First-principles data

La2Pt3As in Fmmm by r2SCAN => average QTAIM atomic volume of La 20.8 Å3, average QTAIM atomic volume of Pt 24.5 Å3, average QTAIM atomic volume of As 21.7 Å3
Hf3Ti2Bi4 in C2/m by r2SCAN => average QTAIM atomic volume of Hf 18.3 Å3, average QTAIM atomic volume of Ti 14.9 Å3, average QTAIM atomic volume of Bi 31.1 Å3